Relaxed structures from a DFT study of the reaction O-AlMe(OiPr)* + H2O → O-AlMe(OH)* + iPrOH (co-reactant's ligand exchange; following O-H* + AlMe2(OiPr) → O-AlMe(OiPr)* + CH4; the grafted Al is bonded to one O and one OH of the surface) on α-cristobalite SiO2(101) with 4.9 single silanols per nm²

They can include metastable forms, forms that only their symmetry keeps from distorting, and reference structures, such as a clean host or a free molecule. Many lattices were held, and may come from another functional. Learned potentials proposed many of the starting structures, and made any amorphous part.

A slab (1 Al, 1 C, 19 H, 65 O and 32 Si atoms), relaxed in r2SCAN+rVV10 with the first 40 atoms held:
118
Lattice="12.8567 0 0 -2.0524 12.6918 0 0 0 25" pbc="T T F"
H 7.08 2.814 6
H 3.353 5.987 6
H -0.375 9.16 6
H 8.755 12.333 6
H 1.73 0.184 6.474
H 10.859 3.357 6.474
H 7.132 6.53 6.474
H 3.405 9.703 6.474
O 5.86 1.102 7.332
O 2.133 4.275 7.332
O 11.262 7.448 7.332
O 7.535 10.621 7.332
Si 6.589 2.542 7.355
Si 2.862 5.715 7.355
Si -0.866 8.888 7.355
Si 8.264 12.061 7.355
Si 2.254 0.294 7.843
O 9.266 0.518 7.774
Si 11.383 3.467 7.843
O 5.539 3.691 7.774
Si 7.656 6.64 7.843
O 1.812 6.864 7.774
Si 3.929 9.813 7.843
O 10.942 10.037 7.774
O 0 2.816 7.898
O 9.129 5.989 7.898
O 5.402 9.162 7.898
O 1.675 12.335 7.898
Si 5.232 0.017 8.345
O 2.383 1.84 8.29
Si 1.505 3.19 8.345
O 11.512 5.013 8.29
Si 10.634 6.363 8.345
O 7.785 8.186 8.29
Si 6.907 9.536 8.345
O 4.058 11.358 8.29
O 7.806 2.577 8.414
O 4.078 5.75 8.414
O 0.351 8.923 8.414
O 9.48 12.096 8.414
Si 1.645 8.063 8.846
Si 9.107 1.72 8.857
O 10.408 2.674 8.867
Si 5.378 4.895 8.858
O 6.682 5.849 8.865
O 2.955 9.013 8.868
Si 10.784 11.238 8.855
O -0.775 12.198 8.863
O 5.231 0.675 9.819
O 1.535 3.838 9.819
O 10.653 7.009 9.822
O 6.948 10.154 9.836
O 1.394 7.452 10.317
O 8.926 1.154 10.368
O 5.185 4.364 10.373
O 10.616 10.655 10.35
O 0.068 2.174 11.221
O 9.204 5.34 11.234
O 1.745 11.689 11.232
Si 4.548 0.427 11.259
Si 0.857 3.59 11.256
Si 9.987 6.762 11.265
O 5.473 8.51 11.267
Si 6.304 9.899 11.286
O 3.557 1.636 11.636
O -0.171 4.795 11.577
O 8.967 7.966 11.607
O 5.278 11.116 11.603
Si 1.901 7.666 11.836
Si 9.409 1.369 11.904
Si 5.641 4.553 11.918
Si -1.754 10.876 11.884
O 3.371 7.011 12.001
O 7.12 3.955 12.148
O -0.289 10.261 12.149
O 10.879 0.774 12.17
O 2.069 9.228 12.178
O -1.649 12.449 12.236
O 5.761 0.45 12.348
O 9.48 2.93 12.298
Si 12.441 1.136 12.377
O 2.004 3.616 12.391
Si 8.668 4.324 12.385
O 5.74 6.111 12.368
O 11.147 6.776 12.39
Si 4.873 7.473 12.354
O 7.438 9.915 12.432
Si 1.271 10.629 12.388
Si -0.395 5.902 12.739
Si 5.022 12.29 12.666
O 8.355 0.55 12.848
Si 3.318 2.757 12.798
O 0.879 6.899 12.831
Si 8.795 9.079 12.782
O 10.027 10.121 12.824
O 4.601 3.751 12.854
O -0.154 1.821 13.832
O 8.881 5.032 13.839
O 4.974 8.293 13.77
O 1.643 11.238 13.806
O -0.74 5.164 14.149
O 4.599 11.5 14.101
H 0.76 1.772 14.159
O 2.96 2.099 14.22
H 9.792 5.046 14.17
H 8.553 7.411 14.24
O 8.65 8.37 14.227
H 4.998 10.617 14.204
H -0.377 4.28 14.288
H 4.788 7.819 14.586
H 3.625 1.516 14.685
Al 2.848 11.554 15
O 4.737 0.548 15.395
H 2.952 9.192 15.956
H 5.164 0.945 16.155
C 3.14 10.194 16.362
H 4.152 10.193 16.783
H 2.453 10.31 17.207

A slab (1 Al, 1 C, 19 H, 65 O and 32 Si atoms), relaxed in r2SCAN+rVV10 with the first 40 atoms held:
118
Lattice="12.8567 0 0 -2.0524 12.6918 0 0 0 25" pbc="T T F"
H 7.08 2.814 6
H 3.353 5.987 6
H -0.375 9.16 6
H 8.755 12.333 6
H 1.73 0.184 6.474
H 10.859 3.357 6.474
H 7.132 6.53 6.474
H 3.405 9.703 6.474
O 5.86 1.102 7.332
O 2.133 4.275 7.332
O 11.262 7.448 7.332
O 7.535 10.621 7.332
Si 6.589 2.542 7.355
Si 2.862 5.715 7.355
Si -0.866 8.888 7.355
Si 8.264 12.061 7.355
Si 2.254 0.294 7.843
O 9.266 0.518 7.774
Si 11.383 3.467 7.843
O 5.539 3.691 7.774
Si 7.656 6.64 7.843
O 1.812 6.864 7.774
Si 3.929 9.813 7.843
O 10.942 10.037 7.774
O 0 2.816 7.898
O 9.129 5.989 7.898
O 5.402 9.162 7.898
O 1.675 12.335 7.898
Si 5.232 0.017 8.345
O 2.383 1.84 8.29
Si 1.505 3.19 8.345
O 11.512 5.013 8.29
Si 10.634 6.363 8.345
O 7.785 8.186 8.29
Si 6.907 9.536 8.345
O 4.058 11.358 8.29
O 7.806 2.577 8.414
O 4.078 5.75 8.414
O 0.351 8.923 8.414
O 9.48 12.096 8.414
Si 9.107 1.718 8.856
O 10.407 2.675 8.868
Si 5.379 4.894 8.856
O 6.681 5.85 8.865
Si 1.651 8.064 8.85
O 2.954 9.021 8.866
Si 10.783 11.237 8.855
O -0.776 12.197 8.865
O 5.22 0.677 9.818
O 1.516 3.839 9.819
O 10.646 7.006 9.824
O 6.936 10.194 9.817
O 1.459 7.458 10.334
O 8.926 1.141 10.362
O 5.195 4.345 10.365
O 10.606 10.648 10.35
O 5.447 8.536 11.204
Si 6.249 9.94 11.245
Si 4.516 0.475 11.256
O 0.028 2.218 11.254
Si 0.83 3.628 11.26
O 9.172 5.37 11.256
Si 9.965 6.785 11.265
O 1.671 11.76 11.253
O 3.552 1.714 11.607
O -0.18 4.855 11.564
O 8.952 8.004 11.584
O 5.219 11.149 11.572
Si 9.391 1.372 11.9
Si 5.643 4.574 11.907
Si 1.917 7.728 11.865
Si 11.073 10.887 11.888
O 3.388 7.12 12.148
O 10.856 0.78 12.199
O 7.11 3.962 12.182
O 2.049 9.302 12.158
O -0.324 10.279 12.185
O -1.68 12.464 12.212
O 9.469 2.937 12.267
O 5.772 6.145 12.28
O 5.724 0.483 12.35
Si 12.418 1.153 12.394
O 1.979 3.667 12.393
Si 8.661 4.329 12.398
O 11.117 6.815 12.401
Si 4.93 7.517 12.365
O 7.39 9.976 12.391
Si 1.232 10.682 12.405
Si -0.404 5.959 12.731
Si 8.727 9.123 12.737
Si 4.981 12.312 12.655
O 8.323 0.561 12.837
Si 3.302 2.815 12.787
O 0.858 6.967 12.826
O 9.989 10.126 12.828
O 4.577 3.817 12.852
O 5.166 8.27 13.802
O 1.608 11.275 13.829
O -0.158 1.797 13.86
O 8.92 4.997 13.862
O -0.751 5.226 14.144
O 4.558 11.513 14.084
H 0.767 1.775 14.159
O 2.943 2.133 14.197
H 9.839 4.97 14.171
H 6.064 8.188 14.158
O 8.364 8.406 14.154
H 4.93 10.618 14.184
H -0.29 4.405 14.352
H 8.793 7.567 14.359
H 3.622 1.564 14.666
Al 2.817 11.615 15.014
O 4.734 0.625 15.36
H 3.395 9.341 16.027
H 5.166 1.03 16.113
C 3.117 10.322 16.429
H 2.21 10.167 17.023
H 3.908 10.619 17.126

A slab (1 Al, 1 C, 19 H, 65 O and 32 Si atoms), relaxed in r2SCAN+rVV10 with the first 40 atoms held:
118
Lattice="12.8567 0 0 -2.0524 12.6918 0 0 0 25" pbc="T T F"
H 7.08 2.814 6
H 3.353 5.987 6
H -0.375 9.16 6
H 8.755 12.333 6
H 1.73 0.184 6.474
H 10.859 3.357 6.474
H 7.132 6.53 6.474
H 3.405 9.703 6.474
O 5.86 1.102 7.332
O 2.133 4.275 7.332
O 11.262 7.448 7.332
O 7.535 10.621 7.332
Si 6.589 2.542 7.355
Si 2.862 5.715 7.355
Si -0.866 8.888 7.355
Si 8.264 12.061 7.355
Si 2.254 0.294 7.843
O 9.266 0.518 7.774
Si 11.383 3.467 7.843
O 5.539 3.691 7.774
Si 7.656 6.64 7.843
O 1.812 6.864 7.774
Si 3.929 9.813 7.843
O 10.942 10.037 7.774
O 0 2.816 7.898
O 9.129 5.989 7.898
O 5.402 9.162 7.898
O 1.675 12.335 7.898
Si 5.232 0.017 8.345
O 2.383 1.84 8.29
Si 1.505 3.19 8.345
O 11.512 5.013 8.29
Si 10.634 6.363 8.345
O 7.785 8.186 8.29
Si 6.907 9.536 8.345
O 4.058 11.358 8.29
O 7.806 2.577 8.414
O 4.078 5.75 8.414
O 0.351 8.923 8.414
O 9.48 12.096 8.414
Si 9.107 1.721 8.851
O 10.409 2.676 8.868
Si 5.378 4.893 8.853
O 6.68 5.85 8.867
Si 1.649 8.063 8.852
O 2.954 9.019 8.866
Si 10.784 11.238 8.858
O -0.776 12.199 8.864
O 5.225 0.673 9.82
O 1.525 3.847 9.816
O 10.651 7.008 9.823
O 6.918 10.172 9.83
O 1.444 7.459 10.335
O 8.921 1.148 10.355
O 5.195 4.318 10.354
O 10.617 10.666 10.361
O 0.064 2.185 11.224
Si 0.837 3.609 11.25
O 9.163 5.374 11.238
O 1.723 11.711 11.249
Si 4.536 0.442 11.26
Si 9.967 6.782 11.261
O 5.445 8.537 11.272
Si 6.252 9.938 11.275
O 3.537 1.657 11.618
O -0.192 4.812 11.571
O 8.961 8.004 11.585
O 5.24 11.163 11.604
Si 9.409 1.385 11.882
Si 5.658 4.54 11.891
Si 1.914 7.691 11.868
Si 11.091 10.885 11.901
O 3.383 7.065 12.117
O 10.87 0.772 12.153
O 9.51 2.951 12.246
O 7.127 3.93 12.162
O 2.052 9.257 12.203
O -0.302 10.281 12.186
O 5.777 6.109 12.257
O -1.667 12.458 12.259
O 5.737 0.495 12.36
Si 12.424 1.148 12.376
O 1.992 3.65 12.381
Si 8.672 4.326 12.381
O 11.119 6.792 12.398
Si 4.918 7.469 12.383
O 7.408 9.976 12.406
Si 1.261 10.658 12.418
Si -0.413 5.923 12.734
Si 8.742 9.116 12.748
Si 5.008 12.34 12.677
O 8.345 0.598 12.833
Si 3.308 2.791 12.76
O 4.6 3.764 12.838
O 0.86 6.917 12.825
O 10.01 10.114 12.833
O -0.194 1.85 13.827
O 8.92 4.998 13.843
O 1.645 11.286 13.826
O 5.093 8.129 13.863
O -0.764 5.183 14.143
O 4.606 11.636 14.137
H 0.71 1.794 14.173
O 2.913 2.135 14.19
H 9.834 4.96 14.165
H 5.98 8.086 14.248
O 8.4 8.388 14.161
H -0.372 4.316 14.301
H 8.801 7.528 14.332
H 5.099 10.864 14.46
H 3.518 1.549 14.664
Al 2.859 11.423 15.064
H 3.402 9.123 15.46
H 5.205 1.241 15.696
O 3.388 9.997 15.852
C 4.771 0.341 16.153
H 3.752 0.582 16.479
H 5.346 0.187 17.074
